First-principles data

| Formula | Space group | experimental value | Functional | Result |
|---|---|---|---|---|
| Ti3Ga2B4 | P-6m2 | - | DFT (r2SCAN) | density ρ 5.21 g/cm^3; E_hull (compound itself excluded from the hull) 80 meV per atom; cohesive energy of the solid 5.77 eV atom⁻¹; DOS at EF 0.40 per eV per atom |
| triclinic Nb2Se9 | P-1 | - | r²SCAN+rVV10 | density ρ 5.21 g/cm^3; E_hull (compound itself excluded from the hull) -6 meV per atom; cohesive energy of the solid 4.03 eV atom⁻¹ |
| Ti7Ni3Pt6N3 | Pm-3m | - | DFT (PBEsol) | density ρ 11.99 g/cm^3; DOS at EF 0.70 per eV per atom |
| MnFeAl2 | I4/mmm | - | DFT (r2SCAN) | density ρ 5.11 g/cm^3; cohesive energy of the solid 4.06 eV atom⁻¹; DOS at EF 0.472 per eV per atom |
| WO3 | P21/c | WO3 (triclinic, P-1): density = 7.16 g/cm³ | r²SCAN+U | density ρ 5.81 g/cm^3 |
| Pt35SnS36 | Pmm2 | - | r²SCANh | density ρ 9.97 g/cm^3 |
| tetragonal SnClF3 | I4_1/a | - | DFT (r2SCAN) | density ρ 3.69 g/cm^3; cohesive energy of the solid 3.66 eV atom⁻¹ |
| rhombohedral Na3Dy4Cu24NiO32 | R-3 | - | r²SCAN+U | density ρ 6.90 g/cm^3; E_hull (compound itself excluded from the hull) 46 meV per atom; DOS at EF 0.15 per eV per atom |
| trigonal Ti15S28 | P312 | - | r²SCAN+rVV10 | density ρ 3.19 g/cm^3; E_hull (compound itself excluded from the hull) 17 meV per atom; cohesive energy of the solid 5.25 eV atom⁻¹; DOS at EF 0.39 per eV per atom |
| orthorhombic Ge11Ir5O32 | Pmm2 | - | DFT (r2SCAN) | density ρ 8.03 g/cm^3; E_hull (compound itself excluded from the hull) 49 meV per atom; cohesive energy of the solid 5.02 eV atom⁻¹; DOS at EF 0.14 per eV per atom |
| tetragonal VTe4 | P4/mcc | - | r²SCAN+rVV10 | density ρ 6.32 g/cm^3; E_hull (compound itself excluded from the hull) 88 meV per atom; cohesive energy of the solid 3.20 eV atom⁻¹ |
| monoclinic Y3Ni8Ge8 | C2/m | - | DFT (r2SCAN) | density ρ 7.57 g/cm^3; E_hull (compound itself excluded from the hull) 55 meV per atom; cohesive energy of the solid 4.81 eV atom⁻¹; DOS at EF 0.48 per eV per atom |
| hexagonal thorium disilicide (ThSi2) | P6/mmm | density = 7.828 g/cm³ (hexagonal, X-ray) | r²SCAN+rVV10 | density ρ 7.87 g/cm^3; E_hull (compound itself excluded from the hull) -39 meV per atom; cohesive energy of the solid 5.98 eV atom⁻¹; DOS at EF 0.43 per eV per atom |
| Cu3Au-type HfPt3 | - | - | DFT (r2SCAN) | density ρ 19.72 g/cm^3; cohesive energy of the solid 7.00 eV atom⁻¹; DOS at EF 0.048 per eV per atom |
| cubic Pd4Al3Ge | Im-3m | - | DFT (r2SCAN) | density ρ 8.35 g/cm^3; E_hull (compound itself excluded from the hull) 121 meV per atom; cohesive energy of the solid 4.56 eV atom⁻¹; DOS at EF 0.28 per eV per atom |
| orthorhombic MgSnSe3 | Fddd | - | r²SCAN+rVV10 | density ρ 5.12 g/cm^3; E_hull (compound itself excluded from the hull) 47 meV per atom; cohesive energy of the solid 3.47 eV atom⁻¹ |
| trigonal Al2GeS4 | P-3m1 | - | r²SCAN+D4 | density ρ 2.85 g/cm^3; E_hull (compound itself excluded from the hull) 108 meV per atom |
| AgCu2PtO4 | Pnnm | - | DFT (r2SCAN) | density ρ 8.39 g/cm^3; E_hull (compound itself excluded from the hull) 47 meV per atom; cohesive energy of the solid 4.04 eV atom⁻¹; DOS at EF 0.14 per eV per atom |
| Ag23GaBAs7S32 | Cm | - | r²SCANh | density ρ 4.84 g/cm^3 |
| tetragonal BaPb4Bi5Cu5O10Se5 | P4/n | - | r²SCAN+rVV10 | density ρ 8.71 g/cm^3; cohesive energy of the solid 4.02 eV atom⁻¹ |
| CsScSe2 | R3m | - | DFT (r2SCAN) | density ρ 4.75 g/cm^3; E_hull (compound itself excluded from the hull) 12 meV per atom; cohesive energy of the solid 4.27 eV atom⁻¹ |
| rhombohedral K2SiTeO6 | R3 | - | r²SCAN+rVV10 | density ρ 4.11 g/cm^3; E_hull (compound itself excluded from the hull) 64 meV per atom; cohesive energy of the solid 4.62 eV atom⁻¹ |
| AuIn7Ga24P32 | P-42m | - | r²SCANh | density ρ 4.46 g/cm^3; E_hull (compound itself excluded from the hull) 57 meV per atom |
| orthorhombic InGaTe2 | Pnma | - | r²SCAN+rVV10 | density ρ 5.55 g/cm^3; cohesive energy of the solid 3.08 eV atom⁻¹ |